Simulation summary

[HSE06 hybrid DFT] kesterite Cu₂ZnGeTe₄, biaxially strained by +0.5% in the (110) plane: calculated band gap = 0.69 eV
[HSE06 hybrid DFT] Bi1 Ga1 In2 P2 [Cm]: calculated band gap = 0.00 eV
[DFT (PBEsol)] caesium hexafluoroosmate(V) [R3̄m] (remark: without LO-TO splitting): maximum zone-center phonon frequency (no LO-TO splitting) = 664 cm^-1
[HSE06 hybrid DFT] ordered Mg₀.₄Zn₀.₆S₀.₈Se₀.₂ [I4̄m2]: lowest ω_opt(Γ) (< 0 if imaginary) = 59.92 cm^-1
[MACE-MPA-0 (machine-learned potential)] Cu4 Hf1 Mg1 Zn2 [P4/mmm]: Voigt–Reuss–Hill shear modulus = 34.22 GPa, modulus of elasticity (Hill average) = 92.38 GPa, c11 = 175.3 GPa, c12 = 47.64 GPa, c13 = 91.73 GPa, c33 = 113.4 GPa
[HSE06 hybrid DFT] Ba2 Lu1 O6 P1 [Fm3̄m], biaxially strained by -0.8% in the (001) plane: mean atomic volume = 12.4 Å³ per atom
[DFT (PBEsol)] Ba2LaTaO6 [R-3], -3% biaxial strain in the (0001) plane (remark: without LO-TO splitting): maximum zone-center phonon frequency (no LO-TO splitting) = 803 cm^-1
[r2SCAN meta-GGA] Al1 O1 Sc3 [Pm3̄m] (remark: without LO-TO splitting): maximum zone-center phonon frequency (no LO-TO splitting) = 497 cm^-1
[DFT-LDA] Ca1 Ga2 Li2 Sc1 [P3̄m1], with the lattice vectors of CaScCu₂Ga₂: calculated band gap = 0.00 eV
[PET-OMat-S (machine-learned potential)] Ge1 Hf1 S2 [R3̄m] (remark: without LO-TO splitting): maximum zone-center phonon frequency (no LO-TO splitting) = 347 cm^-1
[DFT (PBEsol)] Bi1 Ca2 Rb2 Sb1 [P4mm], [100] axis strained uniaxially by +3% (remark: without LO-TO splitting): maximum zone-center phonon frequency (no LO-TO splitting) = 191 cm^-1
[HSE06+BSE] Sc2O2S [P-3m1]: E_b (lowest direct exciton) = 0.359 eV, first bright exciton energy E_X = 3.793 eV, RI at 589 nm (incl. excitons) = 2.529
[DFT (PBEsol)] Cd1 O5 Si1 Sn1 [C2/c], pressurized to 4 GPa (remark: without LO-TO splitting): maximum zone-center phonon frequency (no LO-TO splitting) = 948 cm^-1
[GFN1-xTB (tight binding)] Al2 B5 N6 P1 [R3m], biaxially strained by -1.5% in the (0001) plane: density of states N(E) averaged over approximately E_F ± 0.4 eV = 0.084 states/eV per atom, total energy per atom referenced to zero strain = 2.472 meV atom⁻¹, average of the two in-plane principal stresses (tension taken as positive) = -2.753 GPa
[BLYP] F6 Pd1 Rb2 [P3̄m1] (remark: doubtful): hole eff. mass (directional harmonic avg.) = 6.597 m_e
[PET-MAD-S 1.6 (machine-learned potential)] Cs2InP [Amm2]: E_f = -0.39 eV/atom